First-principles data

With rev-vdW-DF2 with HSE06 band edges, we obtain for Ge-site Mg (Mg$_{Ge}$) in triclinic ordered GeSe$_{0.25}$S$_{0.75}$ (space group P$\bar{1}$) (ordered alloy, Wyckoff position 2i, CN = 3 (S), d$_{avg}$ = 2.44 Å, Δμ = 0 relative to the pure elements) (remark: not checked against measurements) a formation energy (E$_{F}$ = E$_{g}$/2) of -1.50 eV and a thermodynamically stable charge state at E$_{F}$ = E$_{VBM}$ + E$_{g}$/2 of 0.00 e. With rev-vdW-DF2 with HSE06 band edges, we obtain for Al-site W (W$_{Al}$) in cubic ordered In$_{0.25}$Al$_{0.75}$As (space group P$\bar{4}$3m) (chemically ordered alloy, elemental reservoirs (Δμ$_{i}$ = 0 for all species)) (remark: not checked against measurements) a formation energy (E$_{F}$ = E$_{g}$/2) of 4.10 eV and a thermodynamically stable charge state at E$_{F}$ = E$_{VBM}$ + E$_{g}$/2 of 1 e. With r2SCAN+rVV10 with HSE06 band edges, we obtain for Re on Cd's site in wurtzite CdSe (space group P63mc) (with the pure elements as reservoirs) (remark: not checked against measurements) a formation energy (E$_{F}$ = E$_{g}$/2) of 3.98 eV and a thermodynamically stable charge state at E$_{F}$ = E$_{VBM}$ + E$_{g}$/2 of 1 e. With HSE06, we obtain for Al-site Ru (Ru$_{Al}$) in tetragonal ordered Ga$_{0.5}$Al$_{0.5}$Sb (space group P$\bar{4}$m2) (chemically ordered alloy, elemental reservoirs (Δμ$_{i}$ = 0 for all species)) (remark: a hybrid suits this metal reservoir poorly; not checked against measurements) a formation energy (E$_{F}$ = E$_{g}$/2) of 2.16 eV, a thermodynamically stable charge state at E$_{F}$ = E$_{VBM}$ + E$_{g}$/2 of 0.00 e, a formation energy E$_{f}$ of the defect with charge +1 for a Fermi level at the top of the valence band of 1.73 eV, a formation energy E$_{f}$ of the defect with charge 0 for a Fermi level at the top of the valence band of 2.16 eV, a formation energy E$_{f}$ of the defect with charge -1 for a Fermi level at the top of the valence band of 2.91 eV and a formation energy E$_{f}$ of the defect with charge -2 for a Fermi level at the top of the valence band of 3.96 eV. Calculations on La-site Li (Li$_{La}$) in rhombohedral LaAlO$_{3}$ (space group R$\bar{3}$c) (μ$_{i}$ = μ$_{i}$(pure element) for every species) with r2SCAN with HSE06 band edges (remark: not checked against measurements) yield a formation energy (E$_{F}$ = E$_{g}$/2) of 5.45 eV and a thermodynamically stable charge state at E$_{F}$ = E$_{VBM}$ + E$_{g}$/2 of -2 e. With HSE06, we obtain for Sr on In's site in InAl3P4 (space group P-43m) (an ordered alloy, with the pure elements as reservoirs) (remark: not checked against measurements) a formation energy (E$_{F}$ = E$_{g}$/2) of 0.93 eV, a thermodynamically stable charge state at E$_{F}$ = E$_{VBM}$ + E$_{g}$/2 of -1 e, a formation energy E$_{f}$ of the defect with charge +3 for a Fermi level at the top of the valence band of 0.93 eV, a formation energy E$_{f}$ of the defect with charge +2 for a Fermi level at the top of the valence band of 0.93 eV, a formation energy E$_{f}$ of the defect with charge 0 for a Fermi level at the top of the valence band of 1.50 eV and a formation energy E$_{f}$ of the defect with charge -1 for a Fermi level at the top of the valence band of 2.13 eV. With rev-vdW-DF2 with HSE06 band edges, we obtain for Al-site Ag (Ag$_{Al}$) in yttrium aluminum garnet (Y$_{3}$Al$_{5}$O$_{12}$) (Wyckoff 16a site with 6 O neighbours, mean distance 1.92 Å, chemical potentials set to the elemental phases) (remark: not checked against measurements) a formation energy (E$_{F}$ = E$_{g}$/2) of 9.18 eV and a thermodynamically stable charge state at E$_{F}$ = E$_{VBM}$ + E$_{g}$/2 of -1 e. With r2SCAN+rVV10 with HSE06 band edges, we obtain for Al-site Ni (Ni$_{Al}$) in cubic ordered AlSb$_{0.75}$As$_{0.25}$ (space group P$\bar{4}$3m) (chemically ordered alloy, elemental reservoirs (Δμ$_{i}$ = 0 for all species)) (remark: not checked against measurements) a formation energy (E$_{F}$ = E$_{g}$/2) of 1.74 eV and a thermodynamically stable charge state at E$_{F}$ = E$_{VBM}$ + E$_{g}$/2 of -1 e. With HSE06, we obtain for a Ru interstitial (Ru$_{i}$) in ferroelectric LiNbO$_{3}$ (space group R3c) (μ$_{i}$ = μ$_{i}$(pure element) for every species) (remark: a lower state may be missing; the guest may have taken a host atom's site; a hybrid suits this metal reservoir poorly; not checked against measurements) a formation energy (E$_{F}$ = E$_{g}$/2) of 0.01 eV. Calculations on Mo-site Ca (Ca$_{Mo}$) in 2H-MoSe$_{2}$ (μ$_{i}$ = μ$_{i}$(pure element) for every species) with rev-vdW-DF2 with HSE06 band edges (remark: not checked against measurements) yield a formation energy (E$_{F}$ = E$_{g}$/2) of 1.67 eV and a thermodynamically stable charge state at E$_{F}$ = E$_{VBM}$ + E$_{g}$/2 of -1 e. With r2SCAN with HSE06 band edges, we obtain for a Ti interstitial (Ti$_{i}$) in cubic ordered ZnSe$_{0.25}$S$_{0.75}$ (space group P$\bar{4}$3m) (chemically ordered alloy, elemental reservoirs (Δμ$_{i}$ = 0 for all species)) (remark: a lower state may be missing; not checked against measurements) a formation energy (E$_{F}$ = E$_{g}$/2) of 1.27 eV and a thermodynamically stable charge state at E$_{F}$ = E$_{VBM}$ + E$_{g}$/2 of 2 e. Calculations on Se-site I (I$_{Se}$) in rhombohedral Bi$_{2}$Se$_{3}$ (6c Wyckoff site, 3 Bi neighbors at an average of 2.85 Å, chemical potentials referenced to the elemental phases (Δμ$_{i}$ = 0)) with r2SCAN+rVV10 with HSE06 band edges (remark: not checked against measurements) yield a formation energy (E$_{F}$ = E$_{g}$/2) of -0.04 eV and a thermodynamically stable charge state at E$_{F}$ = E$_{VBM}$ + E$_{g}$/2 of 1 e.